First-principles data

Calculations on NaNCO (space group No. 148) with DFT (LDA) yield a calculated smallest valence-to-conduction band gap at the same k-point of 4.905 eV.